compound; space group; case; method; remark; result
Mo3Si; #223; migration of the Sn interstitial; PBEsol on r²SCAN geometries; not checked against measurements; "migration energy for three-dimensional diffusion 3.24 eV; solution energy at the highest saddle point, relative to bulk Sn 10.72 eV; energy of the true interstitial relative to the lowest-energy configuration, in which it occupies a host site 1.98 eV; activation energy for migration as a true interstitial, with no stop on a host atom's site 1.27 eV"
amorphous indium zinc oxide with an atomic In:Zn ratio of 2:1; -; "O atom (bonded to 3 In and 1 Zn; 2.71 Å from the defect) at an O vacancy holding one H (charge -1; as H on metal; the missing O was bonded to 2 In and 2 Zn; nearest metals Zn at 2.1 Å, Zn at 2.2 Å, In at 2.5 Å, In at 2.5 Å and In at 3.2 Å)"; LAK on r²SCAN geometries; "such values missed their lab check; a learned potential made the glass; the structure isn't a minimum in HSE06; it may ionize in a larger cell; metals trap two of the electrons, and in HSE06 such forms are almost never as stable as charge +1; includes a lasting rearrangement of the glass"; ¹⁷O quadrupolar coupling constant C_Q -1.72 MHz
gas–solid reaction PtF6(g) + 2 NH3(g) -> Pt(s) + N2(g) + 6 HF(g); -; -; CCSD(T) with measured sublimation enthalpies; -; heat of reaction at 298 K (ΔH) -10.56 eV
beta-Si3N4; -; Si-site Pd (Pd_Si), charge 0, spin 1, about C1 symmetry, nucleus: Si with 4 N at 1.69 to 1.74 Å, 3.1 Å from the atom with the most spin; HSE06; "the ground state is unsure; the isotropic part lacks core polarization"; "isotropic hyperfine constant a(²⁹Si) -3.13 MHz; axial component b of the ²⁹Si hyperfine tensor (A∥ = a + 2b) -0.78 MHz"
non-crystalline In–Ga–Zn oxide with [In]:[Ga]:[Zn] = 2:1:3; -; "Zn atom (neighbours O at 1.93, 1.96, 2.05 and 2.08 Å; nearest metal Zn at 2.94 Å), defect-free, quenched sample 7"; HSE06 ΔSCF on r²SCAN geometries; "not checked against measurements; a learned potential made the glass"; zinc 2p core-level binding energy minus its mean value in the film without defects 0.03 eV
bare W(110) surface; -; "surface W atom (bonded to 10 W, and to N of the adsorbate; 0.1 Å above the adsorbate-free surface's top heavy atom; one of 2 alike) beside the adsorbed product of the step NMe2* → MeN=CH2* + H* (earlier: NMe2 is adsorbed alone), coverage 0.88 per nm²"; r²SCAN ΔSCF on r²SCAN+rVV10 geometries; "its lab check passed, but had no case like this; the product may have lower forms"; "binding energy of the W 4f7/2 photoemission line (zero at the Fermi level, calibrated using one measured line) 31.28 eV; W 4f7/2 BE shift from the substrate signal -0.11 eV; W 4f7/2 initial-state shift vs. the substrate line 0.02 eV; final-state relaxation term in BE(W 4f7/2) − BE(substrate W 4f7/2) -0.13 eV"
amorphous In-Ga-Zn oxide (In:Ga:Zn = 1:3:2); -; "O atom (bonded to 2 In and 2 Zn; 2.59 Å from the defect) at interstitial H (charge -1; as a hydroxyl; nearest metals Zn at 2.4 Å, Ga at 2.4 Å, In at 2.7 Å, Zn at 2.8 Å and Zn at 2.8 Å)"; HSE06 on r²SCAN geometries; "such values missed their lab check; a learned potential made the glass; metals trap two of the electrons, and in HSE06 such forms are almost never as stable as charge +1"; ¹⁷O quadrupolar coupling constant C_Q 1.80 MHz
monoclinic ZrO2; P21/c; C on O's site next to C on O's site, charge +1, spin 1/2, on the O site with 3 Zr at a mean 2.09 Å and the O site with 3 Zr at a mean 2.09 Å, about C1 symmetry, nucleus: Zr with 6 O at 2.06 to 2.22 Å and 1 C at 2.38 Å, 2.38 Å from the atom with the most spin; HSE06; "hardly checked against measurements for such a metal; the orbital term is left out, and may be large; the isotropic part lacks core polarization"; anisotropic component (A∥ − A_iso)/2 of the ⁹¹Zr hyperfine tensor -2.61 MHz